Simulation summary

* Th4PdAg (I422): r2SCAN+rVV10 magnetization M 0.0 Bohr magnetons per atom
* HfNb2Re (Immm), (114) surface: r²SCAN work function φ 3.8 eV
* Ca2Au3As (Cmce): r²SCAN compression modulus 67 GPa
* Zn2GeTe4(100) (I-42m): HSE06, as a correction to r2SCAN+rVV10 HSE06-calculated ionization energy (IE) 5.74 eV, E_vac − E_C (HSE06) 4.67 eV